| formula | symmetry | functional | mean atomic volume [Å^3/atom] |
|---|---|---|---|
| ordered HgGe0.5Si0.5P2 | #82 | HSE06 | 22 |